## α-GaN, (Mn$_\text{Ga}$–S$_\text{N}$) defect complex, charge 0, spin 5/2, about Cs symmetry, nucleus: Ga with 4 N at 1.91 to 1.96 Å, 3.22 Å from the atom with the most spin, mean of 2 alike
PBEsol on HSE06 geometries results
⁶⁹Ga quadrupole coupling constant: -9.10 MHz
∫(ρ↑ − ρ↓) dV over the atom's Voronoi cell: 0.012 electrons

## β-Ga$_2$O$_3$ in C2/m, (Al$_\text{Ga}$–Be$_\text{Ga}$) defect complex, charge 0, spin 1/2, on the Ga site with 4 O at a mean 1.84 Å and the Ga site with 6 O at a mean 2.00 Å, about C1 symmetry, nucleus: Ga with 6 O at 1.92 to 2.08 Å, 2.08 Å from the atom with the most spin, the lower in isotropic coupling's size of 2 such
DD-PBE0 on HSE06 geometries results
⁶⁹Ga quadrupole coupling constant: 20.4 MHz
∫(ρ↑ − ρ↓) dV over the atom's Voronoi cell: -0.007 electrons